| Compound | Symmetry | System | Functional | Remark | Result |
|---|---|---|---|---|---|
| HfGeO₄ (hafnium germanate) | #65 | (010) surface, 13.3 Å thick layer | r2SCAN meta-GGA | - | average nearest-neighbor distance 1.917 Å; slab thickness between the outermost nuclei 12.62 Å; minimum interatomic distance 1.835 Å |
| UAg2Tl2Se4 | C2/m | (010) surface, 6.3 Å film | r2SCAN meta-GGA | doubtful: it includes the strain energy of another functional's geometry | surface energy σ 0.61 J/m^2 |